Computed values

r2SCAN shifted to the HSE06 gap predicts that LaCdB₅O₁₀ (space group P2₁/c) has a direct absorption onset at α = 1 μm⁻¹ of 6.70 eV, a calculated absorption edge offset above Eg of 0.22 eV, a direct absorption onset at α = 10 μm⁻¹ of 7.15 eV, an optical absorption coefficient for vertical transitions at a wavelength of 589 nm of 0.00 per μm and an ideal solar cell efficiency η (thickness L = 0.5 μm, direct absorption) of 0.0 %. r²SCAN predicts that LiBa₂B₅O₁₀ (space group P2₁/m) has a shear modulus G of 34.7 GPa, a Young modulus of 90.5 GPa, a Poisson ratio (ν) of 0.30, a crystal density of 3.93 g cm⁻³, a bulk modulus of 75.1 GPa and a universal elastic anisotropy index of 1.2. r2SCAN+rVV10 gives Sb(HF2)F4 (space group C2/m) a formation enthalpy of -2.24 eV per atom. r²SCAN predicts that La₆Ir₃Au₂ (space group C2/m) has a DOS at EF with SOC of 0.54 per eV per atom. r²SCAN gives SrInSn4 (space group F-43m) a DOS at EF with SOC of 0.52 per eV per atom. HSE06 gives RbNiUSe3 (space group Cmcm) a calculated band gap of 1.62 eV. r2SCAN+rVV10 gives Ba₂ZnBi₂ (space group Cmc2₁) an n-type DOS effective mass of 0.087 m_e, an effective density of states at the conduction band edge at 300 K of 6.4e+17 cm⁻³, an energy offset of the second conduction band from the first of 0.79 eV, a hole effective mass mp* of 0.24 m_e, a DOS effective mass m*_DOS (holes) of 0.32 m_e and a VB effective density of states at 300 K of 4.6e+18 cm⁻³. r2SCAN+rVV10 predicts that In₃Te₄ (space group P4̄3m) has an imaginary part of the interband dielectric function at 0.5 eV of 5.1, an imaginary part of the interband dielectric function at 0.75 eV of 0.02, an imaginary part of the interband dielectric function at 1 eV of 1.8, an imaginary part of the interband dielectric function at 1.25 eV of 2.7, an imaginary part of the interband dielectric function at 1.5 eV of 0.81 and an imaginary part of the interband dielectric function at 2 eV of 0.09. r²SCAN predicts that NiRhCuAl (space group F4̄3m) has an elastic modulus c11 of 252 GPa, an elastic modulus c12 of 174 GPa and an elastic modulus c44 of 120 GPa. r²SCAN predicts that Sc₂HfGe₂ (space group P4/mbm) has an avg. Im ε_inter for λ from 800 to 2500 nm of 30. r²SCAN gives Rb3AgBe2F8 (space group P-3m1) a formation enthalpy of -3.02 eV per atom. r²SCAN gives Ag₃Se₂ (space group P4̄2₁m) a magnetization M of 0.10 μB/atom. r²SCAN predicts that IrS₂ (space group C2/m) has an average Bader volume of Ir of 15.6 Å3 and an average Bader volume of S of 17.2 Å3. r²SCAN gives Cu₂TeS (space group P4̄m2) a partial DOS of Cu 3d states at EF per eV and Cu atom of 0.37, a partial DOS of Te 5s states at EF per eV and Te atom of 0.016, a partial DOS of Te 5p states at EF per eV and Te atom of 0.92 and a partial DOS of S 3p states at EF per eV and S atom of 0.49. r2SCAN + spin-orbit coupling gives SrCaY₄S₈ (space group R3m) a magnitude of the valence-band spin splitting of 0.00 meV and a CB spin splitting of 0.00 meV. r2SCAN+U shifted to the HSE06 gap gives Cr₃O₄ (space group I4₁/amd) a refractive index for 589 nm light polarised normal to the c axis of 2.37 and a refractive index n in the crystallographic c direction at λ = 589 nm of 2.38. r2SCAN shifted to the HSE06 gap gives CsIrZnH₆ (space group P312) a refractive index for 589 nm light polarised normal to the c axis of 2.08 and a refractive index n in the crystallographic c direction at λ = 589 nm of 1.95. r²SCAN predicts that Mg₂Rh₅B₂Sb (space group P4/mbm) has a formation enthalpy of -0.59 eV per atom. r2SCAN+rVV10 predicts that K₂PtICl₃ (space group Amm2) has a hole effective mass along [100] of 0.63 m_e and a hole effective mass along [001] of 22 m_e. r2SCAN+rVV10 predicts that Rb₂GdCl₅ (space group Pnma) has a nearest-neighbour Gd–Cl distance of 2.68 Å and a nearest-neighbour Rb–Cl distance of 3.21 Å. r²SCAN gives CaRhPdGa2 (space group I-4m2) a R(450 nm) of 52 %, a R(550 nm) of 61 %, a R(633 nm) of 61 % and a R(650 nm) of 60 %. r²SCAN predicts that Ir₂TiAl (space group P4/mmm) has a formation enthalpy of -1.02 eV per atom. r2SCAN+rVV10 gives Na₄RaSb₂ (space group R3̄m) a ΔE_hull of 4 meV per atom, a cohesive energy Ec of 2.42 eV per atom, a crystal density of 4.15 g cm⁻³ and a formation energy per atom including spin-orbit coupling of -0.737 eV per atom. r²SCAN predicts that La₂Ir₄InSb₃ (space group P4̄m2) has an antimony 5p occupation number per atom of 3.3 and an EF-referenced center of mass of the occupied Sb 5p partial DOS of -4.46 eV. r²SCAN gives NiPdZn₂ (space group P4/mmm) an imaginary part of the interband dielectric function at 0.5 eV of 15, an imaginary part of the interband dielectric function at 0.75 eV of 14, an imaginary part of the interband dielectric function at 1 eV of 18, an imaginary part of the interband dielectric function at 1.25 eV of 20, an imaginary part of the interband dielectric function at 1.5 eV of 19 and an imaginary part of the interband dielectric function at 2 eV of 14. r²SCAN predicts that IrPSe (space group Pbca) has an energy spacing of the two uppermost valence bands of 0.00 eV. r²SCAN gives CuF₃ (space group Im3̄) a ΔE_hull of 12 meV per atom, a cohesive energy Ec of 3.28 eV per atom and a crystal density of 4.29 g cm⁻³. r²SCAN gives RhIn₅ (space group Pmma) a partial DOS of Rh 4d states at EF per eV and Rh atom of 0.34, a partial DOS of In 5s states at EF per eV and In atom of 0.084 and a partial DOS of In 5p states at EF per eV and In atom of 0.24. r2SCAN+rVV10 gives GaC₄N₂H₄Cl₃ (space group C2/c) a formation enthalpy of -0.43 eV per atom. r²SCAN predicts that Ir₃InB (space group Pm3̄m) has a partial DOS of Ir 5d states at EF per eV and Ir atom of 0.71, a partial DOS of In 5s states at EF per eV and In atom of 0.00, a partial DOS of In 5p states at EF per eV and In atom of 0.014 and a partial DOS of B 2p states at EF per eV and B atom of 0.016. r²SCAN predicts that TaCoRuGa (space group F4̄3m) has an imaginary part of the interband dielectric function at 3 eV of 21 and an imaginary part of the interband dielectric function at 5 eV of 12. r²SCAN predicts that MgIrB (space group P6₂22) has a R(450 nm) of 47 %, a R(550 nm) of 48 %, a R(633 nm) of 46 % and a R(650 nm) of 45 %.